Task: estimate the DFT-r2SCAN result for B2Al8P2Sb7As (Pm).
Answer: ΔE_mix vs. R3m BAl4PSb4 and R3m BAl4PAs4 -6.061 meV/atom